orthorhombic InBPAs (Ima2, No. 46) | LAK (remark: doubtful: it includes the strain energy of another functional's geometry) | energy relative to the ordered Pm structure: -0.675 meV per atom